Simulation summary

| crystal | method | remark | result |
|---|---|---|---|
| Ba$_2$CaWO$_6$(110) with a CoPt(001) overlayer | r2SCAN+rVV10 | - | minimum distance across the interface d$_{min}$ 1.95 Å; interfacial dipole 1.57 eV |
| BaAgSb(10$\bar{1}$0) with a SrMg(100) overlayer | r2SCAN+rVV10 | this method failed a lab check: work of separation | work per unit area to separate the interface into two free surfaces 1.02 J m⁻² |
| ferroelectric orthorhombic HfO$_2$(110) deposited on BaSnO$_3$(110) | r2SCAN+rVV10 with HSE06 band edges | - | barrier height for holes going from HfO$_2$ to BaSnO$_3$ -0.13 eV; barrier height for electrons going from BaSnO$_3$ to HfO$_2$ 3.33 eV |
| GeSb$_2$Te$_4$(0001) with an Ag$_5$SbS$_4$(110) overlayer | r2SCAN+rVV10 | - | work per unit area to separate the interface into two free surfaces 0.27 J m⁻²; minimum distance across the interface d$_{min}$ 2.93 Å; interfacial dipole 0.18 eV |
| GaN channel with an a-Al$_{0.6}$Dy$_{0.4}$O$_{1.5}$ dielectric | r2SCAN with hybrid band edges | a learned potential made the glass; 4f levels left out | barrier height for holes going from GaN to Al$_{0.6}$Dy$_{0.4}$O$_{1.5}$ 1.274 eV |
| In0.9375Ga0.0625As0.0625P0.9375/In0.875Ga0.125As0.6875P0.3125 on InP(001) | HSE06+SOC | - | barrier height for electrons going from In$_{0.9375}$Ga$_{0.0625}$As$_{0.0625}$P$_{0.9375}$ to In$_{0.875}$Ga$_{0.125}$As$_{0.6875}$P$_{0.3125}$ -0.283 eV; barrier height for holes going from In$_{0.9375}$Ga$_{0.0625}$As$_{0.0625}$P$_{0.9375}$ to In$_{0.875}$Ga$_{0.125}$As$_{0.6875}$P$_{0.3125}$ -0.350 eV; theoretical bandgap of In$_{0.9375}$Ga$_{0.0625}$As$_{0.0625}$P$_{0.9375}$ 1.301 eV; theoretical bandgap of In$_{0.875}$Ga$_{0.125}$As$_{0.6875}$P$_{0.3125}$ 0.668 eV |
| ThIr$_5$(10$\bar{1}$0) with a Nb$_3$B$_4$(001) overlayer | r2SCAN+rVV10 | - | work per unit area to separate the interface into two free surfaces 4.90 J m⁻²; minimum distance across the interface d$_{min}$ 2.32 Å; contact potential difference (CPD) -1.28 eV |
| 6H-SiC(0001)/Ti$_2$N interface | r2SCAN with HSE06 band edges | this method failed its lab check | n-type SBH 1.06 eV; p-type SBH 1.85 eV |
| Pmn21 Cu3PSe4(110) on Pmc21 ScAlN2(010) [wurtzite (10-10)] | r2SCAN+rVV10 with HSE06 band edges | - | barrier height for holes going from Cu$_3$PSe$_4$ to ScAlN$_2$ 1.23 eV; barrier height for electrons going from ScAlN$_2$ to Cu$_3$PSe$_4$ -1.91 eV |
| YScO$_3$(100) with a NiSi$_2$(110) overlayer | r2SCAN+rVV10 | this method failed a lab check: work of separation | work per unit area to separate the interface into two free surfaces 1.66 J m⁻² |
| hexagonal BN(0001) with a PdGa(111) overlayer | r2SCAN+rVV10 | - | minimum distance across the interface d$_{min}$ 2.83 Å; interfacial dipole 1.12 eV |
| GaN channel with an a-Nd$_{0.7}$Hf$_{0.3}$O$_{1.65}$ dielectric | r2SCAN with hybrid band edges | a learned potential made the glass; 4f levels left out | barrier height for holes going from GaN to Nd$_{0.7}$Hf$_{0.3}$O$_{1.65}$ 0.46 eV |
| In2Se3-tet/ZrNI vdW heterojunction | HSE06 with r2SCAN's spin-orbit shift | - | theoretical bandgap of ZrNI 1.168 eV; theoretical bandgap of In$_2$Se$_3$-tet 1.504 eV |
| Si$_3$Ge(112) [diamond structure (110)] deposited on AlInP$_2$(100) [zincblende (110)], coincidence cell 2 | r2SCAN+rVV10 with dielectric-dependent hybrid r2SCAN band edges | not checked against measurements | barrier height for holes going from Si$_3$Ge to AlInP$_2$ 0.89 eV; barrier height for electrons going from AlInP$_2$ to Si$_3$Ge -0.68 eV |
| GaAs channel with an a-Ca$_{0.9}$Al$_{0.1}$O$_{1.05}$ dielectric | r2SCAN with hybrid band edges | a learned potential made the glass; this method failed its lab check | barrier height for electrons going from GaAs to Ca$_{0.9}$Al$_{0.1}$O$_{1.05}$ 1.645 eV; barrier height for holes going from GaAs to Ca$_{0.9}$Al$_{0.1}$O$_{1.05}$ 2.421 eV |
| β-Ga$_2$O$_3$(001)/Mo$_2$B interface | r2SCAN with HSE06 band edges | this method failed its lab check | n-type SBH 0.41 eV; p-type SBH 3.77 eV |